Calculated properties

Compound & System & Method & Remark & Result \\
\hline
amorphous HfO2 surface with an OH density of 6.7 nm⁻² & reaction Hf(NMe2)4 → HfC8H24N4(H)* (in which the surface's O-H bond parts, with what it took from the surface in brackets; Hf(NMe2)4 = tetrakis(dimethylamido)hafnium) at a full inhibitor layer of CF3C2H4SH (bound by CF3C2H4SH + OH* → C3H4SF3* + H2O; 3.3 per nm²), A = 1.19 nm² per cell & HSE06-D3(BJ)//r²SCAN+rVV10 & not checked against measurements; from a constrained structure, not a true saddle; one patch of a glass that a learned potential made & transition-state energy relative to the separated reactants -0.39 eV; reaction barrier from the adsorbed state 0.42 eV \\
bare W(110) & H2O adsorbed on a full inhibitor layer of 1-hexyne (bound by BuCCH → C6H9* + ½ H2; 5.4 per nm²), 1.48 nm² cell & r²SCAN+rVV10 & this method missed its lab check on layers' densities and losses & molecular E_ads, negative for exothermic adsorption -0.45 eV \\
bare TiN(100) surface & reaction [C4H10N]* + Mo(CO)6 → [C4H10N]Mo(CO)5* + CO at a full inhibitor layer of butylamine (bound by BuNH2 → C4H10N* + ½ H2; 5.6 per nm²), surface cell area 1.78 nm², p = 10 Pa & transition-state theory on rev-vdW-DF2//r²SCAN+rVV10 & not checked against measurements; from a constrained structure, not a true saddle; its electronic state is in doubt; the final products' energy is unknown; with estimated vibrations & log10 of the site-normalised net rate (s⁻¹) at 150 °C, parallel reactions not considered -48.2; log10 of the site-normalised net rate (s⁻¹) at 250 °C, parallel reactions not considered -39.4; log10 of the site-normalised net rate (s⁻¹) at 350 °C, parallel reactions not considered -33.3 \\
amorphous SiO2 with 4.1 OH per nm² & reaction O-H* + Al(iBu)3 → O-Al(iBu)2* + isobutane (Al(iBu)3 = triisobutylaluminium) at a full inhibitor layer of (dimethylamino)trimethylsilane (bound by SiMe3(NMe2) + H* → SiC3H9* + C2H7N; 2.8 per nm²), less one molecule per cell,, 1.45 nm² cell, gas at 10 Pa & transition-state theory on rev-vdW-DF2//r²SCAN+rVV10 & not checked against measurements; one patch of a glass that a learned potential made; the slab has a lower form; with estimated vibrations & log10 of the site-normalised net rate (s⁻¹) at 150 °C, parallel reactions not considered -1.6; log10 of the site-normalised net rate (s⁻¹) at 250 °C, parallel reactions not considered -2.0; log10 of the site-normalised net rate (s⁻¹) at 350 °C, parallel reactions not considered -2.3 \\
clean Cu(111) surface & reaction Ru(chd)(CO)3 → Ru(CO)3* + chd* (Ru(chd)(CO)3 = tricarbonyl(1,3-cyclohexadiene)ruthenium) at a full inhibitor layer of pyridine (bound by pyridine → C5H4N* + ½ H2; 4.7 per nm²), less one molecule per cell,, surface cell area 1.48 nm², p = 10 Pa & transition-state theory on rev-vdW-DF2//r²SCAN+rVV10 & not checked against measurements; a by-product's leaving isn't counted; from a constrained structure, not a true saddle; the inhibitors move aside, over an unknown barrier; with estimated vibrations & log10 of the site-normalised net rate (s⁻¹) at 150 °C, parallel reactions not considered -28.5; log10 of the site-normalised net rate (s⁻¹) at 250 °C, parallel reactions not considered -23.1; log10 of the site-normalised net rate (s⁻¹) at 350 °C, parallel reactions not considered -19.4 \\
amorphous Si3N4, surface groups: 4.3 NH2/nm² + 4.3 NH/nm² & reaction Ir(MeCp)(chd) → Ir(MeCp)* + chd (Ir(MeCp)(chd) = (1,3-cyclohexadiene)(methylcyclopentadienyl)iridium), A = 1.16 nm² per cell & rev-vdW-DF2//r²SCAN+rVV10 & r2SCAN+rVV10 missed its lab check on barriers; a higher saddle may lie on the way; a lower path may exist; its edge-sharing tetrahedra may be unusually reactive; one patch of a glass that a learned potential made; the saddle covers only part of the step; the slab has a lower form & reaction barrier from the adsorbed state 2.99 eV; transition-state energy relative to the separated reactants 2.18 eV \\
clean Ru(0001) surface & reaction CoCp(CO)2 → Co(C5H5)(CO)* + CO* (CoCp(CO)2 = dicarbonyl(cyclopentadienyl)cobalt) at a full inhibitor layer of acetic acid (bound by AcOH → C2H3O2* + ½ H2; 7.6 per nm²), A = 1.57 nm² per cell & r²SCAN+rVV10 & not checked against measurements; from a constrained structure, not a true saddle; its electronic state is in doubt; the inhibitors move aside, over an unknown barrier & transition-state energy relative to the separated reactants 5.91 eV; reaction barrier from the adsorbed state 6.39 eV \\
clean Rh(111) surface & reaction RuO4 → RuO3* + O*, A = 0.99 nm² per cell & r²SCAN+rVV10 & r2SCAN+rVV10's magnetism here may be an artefact & partial charge of the reacting Ru atom at the transition state from Bader analysis 1.51 e; partial charge of the reacting O atom at the transition state from Bader analysis -0.86 e \\
amorphous Al2O3 surface with an OH density of 7.2 nm⁻² & reaction O-H* + GaCl3 → O-GaCl2* + HCl at a full inhibitor layer of (dimethylamino)trimethylsilane (bound by SiMe3(NMe2) + H* → SiC3H9* + C2H7N; 2.7 per nm²), less one molecule per cell,, surface cell area 1.11 nm², p = 10 Pa & transition-state theory on rev-vdW-DF2//r²SCAN+rVV10 & not checked against measurements; from a constrained structure, not a true saddle; one patch of a glass that a learned potential made; the slab has a lower form; the true top may be higher; with estimated vibrations & log10 of the reaction probability at 250 °C 0.0 \\